First-principles data

## monoclinic Re2Ca2LiCsO10 (P21, monoclinic)
r²SCAN results
ΔEf: -2.29 eV atom⁻¹

## orthorhombic InCdSbTe (Pmn21, orthorhombic)
r²SCAN+rVV10 results
ΔEf: -0.34 eV atom⁻¹